Calculated properties

| formula | space group | system | theory | result |
|---|---|---|---|---|
| Sr2RhGa | R3m | Li substituting for Ga, 1 in 7 | HSE06 | DOS near EF (about ±0.4 eV) 0.570 states/eV per atom |
| HfRe₄Zr | P6₃mc, no. 186 | - | vdW-DF-C09 | DOS near EF (about ±0.4 eV) 0.905 states/eV per atom |
| FeTa₃W₂ | P4/mmm, no. 123 | neutral V_Fe, 24-atom supercell | vdW-DF-cx | DOS near EF (about ±0.4 eV) 0.721 states/eV per atom; spin polarisation of the electronic states near the Fermi level 3.86 %; total spin magnetic moment of the cell 0.939 Bohr magnetons; largest atomic spin magnetic moment 0.863 Bohr magnetons |
| CaZn3Al | I4mm | Ni substituting for Zn (4-fold site), 1 in 15 | r²SCAN+rVV10 | DOS near EF (about ±0.4 eV) 0.415 states/eV per atom |
| Ag2BrCl3 | Pm | - | rev-vdW-DF2 | DOS near EF (about ±0.4 eV) 0.637 states/eV per atom |
| C₄Ge₃Si₆Sn | Cm, no. 8 | neutral V_Si (site 3 of 6), 42-atom supercell | rSCAN | DOS near EF (about ±0.4 eV) 0.136 states/eV per atom |
| MAX-phase CGaMo₂ | - | S_C, sublattice concentration 1/8 | r²SCAN | DOS near EF (about ±0.4 eV) 0.530 states/eV per atom |
| MgNiO₄Pd | Imma, no. 74 | Ir_Pd, sublattice concentration 1/4 | BEEF-vdW | DOS near EF (about ±0.4 eV) 0.308 states/eV per atom; spin polarisation of the electronic states near the Fermi level 39.47 %; total spin magnetic moment of the cell 6.72 Bohr magnetons; largest atomic spin magnetic moment 1.427 Bohr magnetons |